Computed values

* BaCu2Ga2Al (space group Cmcm): r²SCAN G 50.7 GPa, Young's modulus 125 GPa, Poisson's ratio ν 0.23, density 6.38 g/cm^3, modulus of hydrostatic compression 76.7 GPa, universal anisotropy factor A$_U$ 0.08
* CeCaLi$_2$S$_4$ (space group P2/m, no. 10): r²SCAN hole mass 14° off [101] 0.88 m0, effective hole mass parallel to b 2.9 m0, hole mass 11° off [10−1] 3.8 m0
* TiC$_2$N$_6$H$_{12}$F$_6$ (space group C2/m, no. 12): r2SCAN+rVV10 H 1s PDOS per atom integrated over occupied states 0.5, VBM-referenced center of mass of the occupied H 1s partial DOS -7.36 eV, F 2p PDOS per atom integrated over occupied states 5.6, VBM-referenced center of mass of the occupied F 2p partial DOS -3.59 eV
* HfTa4Nb (space group P-3m1): r²SCAN real part of the dielectric function at 633 nm -7.3, optical dielectric constant (imaginary part, 633 nm) 5.9
* Al$_3$Mg$_6$Sr$_2$ (space group P-62m, no. 189): r²SCAN R at λ = 450 nm 61 %, R at λ = 550 nm 57 %, R at λ = 633 nm 59 %, R at λ = 650 nm 60 %
* Sn$_2$Ag$_3$Ca$_2$ (space group C2/m, no. 12), 119Sn Mössbauer spectrum: r²SCAN Sn isomer shift relative to CaSnO$_3$ or SnO$_2$ 1.98 mm/s, QS(Sn) -1.38 mm/s, EFG V$_{zz}$ (Sn) 14.8 ×10²¹ V/m², EFG asymmetry parameter η at the Sn site 0.87
* Ni2GeF8 (space group C2/m): r2SCAN+U average Bader volume of Ni 9.0 Å3, average Bader volume of Ge 5.4 Å3, average Bader volume of F 12.4 Å3
* Ca2ScPuO6 (space group P21/c): r2SCAN+U magnetic moment at the Pu site 2.75 μ_B
* Zn$_5$Au$_6$Hf (space group P2/m, no. 10): r²SCAN PDOS(E$_F$) of hafnium 5d orbitals per eV per atom of Hf 0.87, PDOS(E$_F$) of gold 5d orbitals per eV per atom of Au 0.065, PDOS(E$_F$) of zinc 3d orbitals per eV per atom of Zn 0.005
* Al$_2$Pb$_2$Si$_2$O$_9$ (space group Pbcn, no. 60): r²SCAN distance to the convex hull 0.0 meV atom⁻¹, atomization energy per atom 5.87 eV/atom, density 6.15 g/cm^3, energy of formation including the spin-orbit interaction -2.650 eV/atom
* AuAg$_2$F$_8$ (space group C2/m, no. 12): r²SCAN real part of the dielectric function at 633 nm -3.1, optical dielectric constant (imaginary part, 633 nm) 11
* Pt$_2$RhNi (space group Cmmm, no. 65): r²SCAN DOS(E$_F$) (with SOC) 0.95 per eV per atom, atomization energy per atom with SOC 5.12 eV/atom
* La$_2$SrGe$_6$ (space group P6/mmm, no. 191): r²SCAN bare conduction-electron plasma energy E$_p$ 4.73 eV, lowest of the three principal unscreened plasma energies 4.07 eV, energy of the lowest-lying plasmon 13.51 eV, negative of the ratio of the real to the imaginary part of the permittivity at 633 nm 0.47, solar energy absorption of an opaque layer 39 %, daylight transmittance of a 10 nm film 25 %
* MoCeNaO$_4$ (space group Imma, no. 74): r2SCAN+U electron DOS mass m$_{de}$ 26 m0, effective conduction band density of states (300 K) 3.4e+21 per cm³, energy separation to the next conduction band of the same spin 0.00 eV, m$_h$* 5.9 m0, hole density-of-states effective mass 5.6 m0, VB effective density of states at 300 K 3.3e+20 per cm³
* NpO2 (space group Fm-3m): r2SCAN+U magnetic moment at the Np site 2.70 μ_B
* Sn$_3$Pd$_2$IrSc$_3$ (space group P-62m, no. 189), 193Ir Mössbauer spectrum: r²SCAN δ$_{IS}$ (Ir, rel. to Ir metal) 0.19 mm/s